Compound & Symmetry & System & Theory & Remark & Result & experimental value \\
\hline
Ra2MnCl6 & P-3m1 & - & r2SCAN+U & - & maximum local moment m$_{max}$ 4.47 μB; saturation magnetisation μ_0M_s 0.00 T; energetic preference for ferromagnetism over the lowest-lying alternative ordering -1.4 meV per magnetic atom & - \\
La$_4$Cr$_3$Os$_3$O$_{18}$ & No. 8 & - & r²SCAN & - & magnetization M 0.00 μB per atom & - \\
Na$_5$La$_3$O$_7$ & No. 119 & - & r2SCAN+rVV10 & - & mean atomic volume 16.1 Å³ per atom & - \\
orthorhombic ErCrO$_3$ & - & - & GGA-PBE & - & mass density 8.14 g/cc; E$_{hull}$ (compound itself excluded from the hull) -21 meV atom⁻¹ & - \\
LiErMg$_3$O$_5$ & No. 44 & - & r²SCAN & 4f levels left out & computed electronic band gap 4.79 eV & - \\
RbPbLu$_4$Te$_4$ & No. 194 & - & r²SCAN & - & heat of formation -1.26 eV per atom & - \\
KSnAs & P63mc & - & rev-vdW-DF2 & - & mass density 4.08 g/cc & - \\
MnPoBr$_6$ & No. 5 & - & r2SCAN+U+rVV10 & the magnetic order is undecided & magnetization M 0.00 μB per atom & - \\
Cu$_4$NiO$_5$ & No. 59 & - & r²SCAN & - & heat of formation -0.78 eV per atom & - \\
MnCo$_7$ & No. 166 & - & r²SCAN & - & maximum local moment m$_{max}$ 3.32 μB; saturation magnetisation μ_0M_s 2.09 T; abs(P(E$_F$)) 68 %; energetic preference for ferromagnetism over the lowest-lying alternative ordering 51 meV per magnetic atom & - \\
β-Li3N & P63/mmc & start: r²SCAN & GW (G0W0@r2SCAN) & - & computed electronic band gap 2.79 eV & Li3N (P6/mmm): band gap = 2.2 eV (300 K) \\
PSF$_3$ & No. 14 & - & r2SCAN+D4 & - & lattice energy 34.9 kJ mol⁻¹ & - \\